Rh migration by the vacancy mechanism in NiSi2 (space group Fm-3m) (on Ni's site, paired with a vacancy of Ni) was studied in RPBE on r2SCAN geometries (remark: the same calculation in r2SCAN missed its lab check; an upper bound), where its activation energy of diffusion at a fixed vacancy concentration equals 3.58 eV.
Within DFT-r2SCAN, the complex formed by an oxygen vacancy and lutetium incorporated on the hafnium sublattice in monoclinic hafnia (O sublattice position coordinated by 3 Hf atoms, mean separation 2.08 Å, total spin magnetization 0 μB (charge state +1), 1 μB (charge state 0), metastable state of the 0 defect) is found to have a mass-weighted displacement ΔQ between the charge states (+1/0) of 3.64 amu^½ Å and a largest displacement of an atom between the charge states (+1/0) of 0.26 Å.
The etch step ClF3(g) → ClF2 (on a further N) + F (on the site's own Si), with none of the surface's bonds parted (the first reaction of ClF3 near the Si-N back bond of (*N)SiF3; once the site has reacted with 2 HF) on a-Si3N4 (4.3 F nm⁻², 4.3 NH nm⁻²) (Si site with starting neighbours F 1.57 Å, F 1.58 Å, F 1.58 Å, N 1.67 Å, cell area 1.16 nm²) was studied in transition-state theory on HSE06-D3(BJ)//r2SCAN+rVV10 (remark: r2SCAN+rVV10 missed its lab check on barriers; another bond may react more easily; its edge-sharing tetrahedra may be unusually reactive; one patch of a glass that a learned potential made; one site of one small amorphous model; the surface is metastable, as it has a lower form), where its log10 of the rate constant of crossing the barrier in s⁻¹ (from the adsorbed state, 25 °C) equals 11.1, its log10 of the rate constant of crossing the barrier in s⁻¹ (from the adsorbed state, 250 °C) equals 11.5 and its log10 of the rate constant of crossing the barrier in s⁻¹ (from the adsorbed state, 600 °C) equals 11.8.
Mn at the coincidence interface of Ir(111) with N-terminated WC-type TaN(0001) (one solute atom per 1.02 nm², matched at 16:13 surface cells, rotated by 13.9°, TaN strained by 2.7% and 2.7%) was studied in DFT-r2SCAN (remark: this method missed its lab check; an idealized interface, with no sites tried inside the TaN; the fracture surfaces are metastable), where its Rice-Wang change in the work of separation per solute atom (negative if embrittling) (solute on the Ir fracture surface) equals -0.80 eV and its change in the work of separation per area (solute on the Ir fracture surface) equals -0.13 J/m².
Randomly placed Al vacancies in Al3Y (space group P63/mmc) (6.2 per 100 lattice sites, or 8% of the Al sites) was studied in r2SCAN on PBEsol geometries, where its density of states at the Fermi level equals 0.39 states/(eV atom).
Within DFT-HSE06, the complex formed by titanium incorporated on the silicon sublattice and a silicon-on-carbon antisite defect in 4H-silicon carbide (space group P6_3mc, hexagonal) (ground-state configuration in each charge state) (remark: not checked against measurements) is found to have a transition level above the valence band top at a hydrostatic volume change of -1.5% (+1/0) of 0.736 eV, a transition level above the valence band top at a hydrostatic volume change of +1.5% (+1/0) of 0.701 eV, a transition level above the valence band top at -2% biaxial strain in the (001) plane (+1/0) of 0.530 eV, a transition level above the valence band top at +2% biaxial strain in the (001) plane (+1/0) of 0.711 eV, a transition level above the valence band top at -1% strain under uniaxial stress along [100] in the most favourable orientation (+1/0) of 0.630 eV and a transition level above the valence band top at +1% strain under uniaxial stress along [100] in the most favourable orientation (+1/0) of 0.700 eV.
the reaction Ru(EtCp)2* → Ru(EtCp)* + (EtCp)* on Ru(10-15) precovered with 5.9 O per nm² (slab area 1.69 × 10⁻¹⁴ cm² per cell) was studied in harmonic transition-state theory on r2SCAN+rVV10//rev-vdW-DF2 (remark: the same calculation in rev-vdW-DF2 missed its lab check on clean surfaces' barriers; the layer rearranges into a higher form than its reference, and a lower one may exist; an adsorbate's ring lies on the surface, and has nearly left its metal; an adsorbed state may be short-lived; the search may have missed a lower arrangement of the layer; may be too fast, as any rise to the separated fragments isn't counted), where its log10 of the forward rate constant in s⁻¹ (200 °C) equals 6.8, its log10 of the forward rate constant in s⁻¹ (300 °C) equals 7.9 and its log10 of the forward rate constant in s⁻¹ (400 °C) equals 8.8.
Within r2SCAN with HSE06 band edges, iron incorporated on the silicon sublattice in silicon carbodiimide nitride (space group Aea2, orthorhombic) (Δμ_Fe = -0.31 eV, Δμ_Si = -2.98 eV, relative to the elemental phases) (remark: the host itself is unstable; the chemical potentials are unsure; not checked against measurements) is found to have a formation energy with Fermi level at valence band top (charge +2) of 1.61 eV, a formation energy with Fermi level at valence band top (charge +1) of 1.60 eV, a formation energy with Fermi level at valence band top (charge 0) of 2.29 eV, a formation energy with Fermi level at valence band top (charge -1) of 3.71 eV, a formation energy with Fermi level at valence band top (charge -2) of 7.90 eV and a formation energy with Fermi level in mid gap of 0.82 eV.
Al(N(CH3)2)2(EtCp)* → Al(N(CH3)2)2* + EtCp* on the Al-terminated (10-11) surface of Ni2Al3 was studied in optB88-vdW//rev-vdW-DF2 (remark: the same calculation in rev-vdW-DF2 missed its lab check), where its energy of the transition state relative to the gas-phase reactant equals -2.89 eV.
Br trapped at a vacancy of N in molybdenum mononitride (space group Pnma, orthorhombic) (Br adjacent to 6 Mo and 8 N) was studied in DFT-r2SCAN, where its shortest Br-Mo distance equals 2.38 Å, its shortest Br-N distance equals 2.85 Å and its distance of Br from the nearest ideal N site (a vacated one) equals 0.10 Å.
the aqueous cleavage of the Si-O bond of SiF-O at a corner of the prism Si6O9, on the edge between its two triangles, whose other corners bear H (a cluster model of SiO2) by F⁻ (with 3 extra explicit water molecules and 1 M etchant, via an associative route) was studied in r2SCAN-D4/SMD//B3LYP-D4 (remark: this method missed its lab check; the change with temperature is unreliable), where its log10 of the Eyring rate per bond in s⁻¹ (80 °C, 1 mol/L of etchant) equals 5.6.
Within DFT-PBEsol, polar orthorhombic (Pca21) ZrO2 with Sn on 6.25% of the cation sites (Zr30Sn2O64 SQS (one configuration), (111) film strained biaxially by 0%, collective polarization reversal with role reversal of polar and spacer layers) (remark: not checked against measurements) is found to have a switching barrier of 38.1 meV per formula unit, an energy of the reversed state relative to the start, with the dopants left in place of 0.0 meV per formula unit and a spontaneous polarization (half the charge switched along c) of 52.5 μC/cm².
Within LAK on r2SCAN geometries, an O atom (bonded to 3 In and 1 Ga; 2.27 Å from the defect) at an O vacancy (charge +2; the missing O was bonded to 2 In and 1 Ga; nearest metals In at 2.0 Å, Ga at 2.1 Å, In at 2.7 Å, Zn at 3.1 Å and Ga at 3.1 Å) in amorphous mixed oxide of indium, gallium and zinc in the atomic proportions 4:1:1 (remark: such values missed their lab check; a learned potential made the glass) is found to have a quadrupole coupling C_Q of ¹⁷O of 2.74 MHz.
thallium-doped diamond (Fd-3m, 1.56% of C sites substituted, 2.8×10²¹ cm⁻³) (neutral dopants arranged periodically, fixed undoped r2SCAN cell, without spin-orbit interaction) was studied in LAK on r2SCAN geometries (remark: not checked against measurements), where its band velocity relative to the undoped band's (corrected for the array's band folding, valence band, at the level that one hole per dopant would reach) equals 0.79, its spectral weight kept by the unfolded band (valence band, at the level that one hole per dopant would reach) equals 62 %, its share of the band on Tl (valence band, at the level that one hole per dopant would reach) equals 2.7 % and its share of the band on the replaced atom before doping (valence band, at the level that one hole per dopant would reach) equals 1.6 %.
Mo(CO)6 on (110)-oriented tetragonal MoSi2 with a mixed Mo/Si terminating layer was studied in r2SCAN+rVV10//rev-vdW-DF2 (remark: the same calculation in rev-vdW-DF2 missed its lab check), where its adsorption energy (negative if bound) equals -1.25 eV and its formation energy (against Mo(s), CH4(g), H2O(g) and H2(g)) equals 11.91 eV.
Within DFT-r2SCAN, an In atom (bonded to 5 O; to 6 O without the defect; 3.92 Å from the defect) at an O vacancy holding one H (charge +1; as H on metal; the missing O was bonded to 3 In and 1 Zn; nearest metals In at 1.9 Å, In at 2.3 Å, In at 2.3 Å, Zn at 2.7 Å and In at 3.3 Å) in amorphous In-Zn oxide (In:Zn = 2:1) (remark: such values missed their lab check, which had only other elements; a learned potential made the glass) is found to have a quadrupole coupling C_Q of ¹¹⁵In of -282 MHz and a field-gradient asymmetry η of 0.84.
Within B3LYP-D4/C-PCM with 12 explicit outer waters, [Sc(C2HO4)(H2O)5]2+ in water (pentagonal bipyramidal, singlet, ligand bound by 2 carboxyl O, protonated at carboxyl O; ligand, in any protonation state: oxalate) is found to have a mean bond length from Sc to the ligand's carboxyl O of 2.219 Å, a mean bond length from Sc to water of 2.164 Å, a number of hydrogen bonds donated to the outer waters of 11 and a number of hydrogen bonds accepted from the outer waters of 3.
Within RPBE ΔSCF on r2SCAN+rVV10 geometries, a Cl atom (bonded to Ta of the surface) of reacted InCl3 (split into Cl2In (on Ta) and Cl (on Ta)) on bare cubic TaN(100), distorted (coverage 0.65 per nm²) (remark: its lab check passed, but had no case like this; the thin slab distorts; the surface is metastable, as it has a lower form; the slab is probably too thin, so it may be 0.4 eV off; other products may be lower) is found to have a core-level Cl 2p3/2 binding energy (from the Fermi level, calibrated to one measured line) of 198.41 eV.
gaseous ScCl2 (name: scandium dichloride) was studied in binary-encounter-Bethe (BEB) theory on G0W0 levels//ωB97X-D3(BJ) (remark: not checked against measurements), where its electron-impact ionization rate coefficient (Maxwellian electrons, kT = 2 eV) equals 4.5e-16 m³/s, its electron-impact ionization rate coefficient (Maxwellian electrons, kT = 3 eV) equals 3.3e-15 m³/s, its electron-impact ionization rate coefficient (Maxwellian electrons, kT = 5 eV) equals 1.9e-14 m³/s and its electron-impact ionization rate coefficient (Maxwellian electrons, kT = 10 eV) equals 9.1e-14 m³/s.
Nickel incorporated on the magnesium sublattice in magnesium oxide (ground-state configuration in each charge state) was studied in DD-r2SCAN (remark: not checked against measurements), where its transition level above valence band (+1/0) equals 1.51 eV, its pressure coefficient of the transition level's height above the valence band (+1/0) equals 10 meV/GPa and its pressure coefficient of the transition level's depth below the conduction band (+1/0) equals 55 meV/GPa.
Within one-shot HSE06 on r2SCAN+rVV10 orbitals and geometries, a slab model of the orthorhombic Pca21 Hf0.5Zr0.5O2 (010) surface (free-standing, 6 cation layers) (polar axis c, Hf and Zr in alternate planes, 2×1 cell, bare, doped with 1 Ge for Hf per 53 Å² cell, dopants in the outermost cation layer) (remark: not checked against measurements; the k-mesh can miss a band edge) is found to have an ionisation energy (face near the dopants) of 8.60 eV, an ionisation energy (far face) of 8.84 eV, an electron affinity (face near the dopants) of 3.20 eV, an electron affinity (far face) of 3.44 eV and a calculated band gap (counting any surface states) of 5.40 eV.
The etch step (*Ge)(*GeF)GeF2 + HF(g) → (*Ge)GeF3 + *GeHF (HF breaking the Ge-Ge chain bond; once the site has reacted with 1 F2) on Ge(110):F (1 F per top Ge) (simulation box with 1.36 nm² in-plane area) was studied in RPBE//r2SCAN+rVV10 (remark: not checked against measurements), where its adsorption energy before reaction (negative if bound) equals -0.07 eV and its reaction energy (from the separated reactants to the product) equals 0.41 eV.
the gas-phase dissociative ionization e⁻ + PdMe2(PMe3) → PdMe(PMe3) + CH3⁺ + 2 e⁻ was studied in ωB97M-V//ωB97X-D3(BJ) (remark: not checked against measurements), where its thermochemical threshold energy at 0 K equals 11.63 eV.
A C atom (bonded to 3 H and Al; C-Al 1.97 Å) of intact adsorbed AlMe3 on α-quartz SiO2(10-10) with 7.6 vicinal silanols per nm² (coverage 0.76 per nm²) was studied in PBEsol ΔSCF on r2SCAN+rVV10 geometries (remark: its lab check passed, but had no case like this), where its core-level C 1s binding energy (from the vacuum level of the adsorbate-free surface, calibrated to one measured line) equals 288.39 eV.
a vacant Si site near the boundary between Si2N2O and a Si(001) substrate (3.5 Å from interface 2 into the Si, bonded to 4 Si atoms) was studied in DFT-r2SCAN (remark: one site in one model; includes a wider rearrangement of the stack; the carrier is trapped on other atoms nearby; the same calculation in HSE06 missed its lab check), where its transition level above valence band of Si (-1/-2) equals 0.75 eV.
the reaction Co(iPr-amd)2* → Co(CH3CH(CH3)NC(CH2)NCH(CH3)CH3)(iPr-amd)* + H* on Si-terminated CoSi2(111) precovered with 0.7 iPr-amd per nm² (1.49 nm² cell, iPr-amd: N,N'-diisopropylacetamidinate) was studied in rev-vdW-DF2 (remark: this method missed its lab check on clean surfaces' barriers; the barrier may be far too high, as the path may not begin at the reactant's lowest pose; the clean surface was searched harder than the layer; it binds differently on the clean surface), where its energy of the transition state less that on the clean surface, both relative to the gas equals 1.76 eV.
RuCp2 adsorbed on Si(100)-(2×1), with one Br on each dimer atom (molecularly adsorbed at 0.85 per nm²) was studied in HSE06-D3//r2SCAN+rVV10 (remark: not checked against measurements), where its adsorption energy (negative if bound) equals -0.64 eV.
Within r2SCAN+rVV10, one Ar atom in GeSe in the amorphous state (site of lowest insertion energy in one supercell, nearest atom of the unperturbed glass 3.36 Å from its center, tightest contact Ar–Se 3.46 Å) (remark: not checked against measurements; a learned potential made the glass) is found to have a solution energy (from the free gas, negative if bound) of -0.19 eV and a zero-point correction to the solution energy of 0.01 eV.
a slab model of the orthorhombic Pca21 Hf0.5Zr0.5O2 (010) surface (free-standing, 6 cation layers) (polar axis c, Hf and Zr in alternate planes, 2×1 cell, bare, doped with 1 Si for Hf per 53 Å² cell, dopants in the outermost cation layer) was studied in r2SCAN+rVV10 (remark: not checked against measurements), where its mean change on doping in the bond vectors of cation layer 1 (counted from the face near the dopants) equals 0.45 Å, its mean change on doping in the bond vectors of cation layer 2 (counted from the face near the dopants) equals 0.23 Å, its mean change on doping in the bond vectors of cation layer 3 (counted from the face near the dopants) equals 0.06 Å, its mean change on doping in the bond vectors of cation layer 4 (counted from the face near the dopants) equals 0.02 Å, its mean change on doping in the bond vectors of cation layer 5 (counted from the face near the dopants) equals 0.01 Å and its mean change on doping in the bond vectors of cation layer 6 (counted from the face near the dopants) equals 0.00 Å.
the reaction Rh(acac)(cod)* → Rh(CH3C(O)CHC(CH2)O)(cod)* + H* on Rh(211) precovered with 11.2 B per nm² (1.78 nm² cell, acac: acetylacetonate, cod: 1,5-cyclooctadiene) was studied in rev-vdW-DF2 (remark: this method missed its lab check on clean surfaces' barriers; the surface itself rearranges; the clean surface was searched harder than the layer; it binds differently on the clean surface), where its energy of the transition state less that on the clean surface, both relative to the gas equals 0.65 eV.
the reaction Mo(CH2CHCHCH2)3* → Mo(CH2CHCHCH2)2(CH2CHCCH2)* + H* on Mo(110) was studied in RPBE//rev-vdW-DF2 (remark: this method puts whole depositions too far uphill), where its reaction energy (each species adsorbed separately) equals -0.04 eV.
Within HSE06 on r2SCAN+rVV10 geometries, a free-standing (001) film of 6 cation layers cut from polar orthorhombic (Pca21) Hf0.5Zr0.5O2 (polar axis c, Hf and Zr in alternate planes, with 2 H2O taken up on each face per 26 Å² cell, faces named by its polarization as cut) (remark: not checked against measurements; the film left that phase as it relaxed, and what it became depends on the search; sensitive to the arrangement of H; the k-mesh can miss a band edge) is found to have an ionisation energy (polarization's positive face) of 5.73 eV, an ionisation energy (polarization's negative face) of 6.18 eV, an electron affinity (polarization's positive face) of 0.64 eV and an electron affinity (polarization's negative face) of 1.08 eV.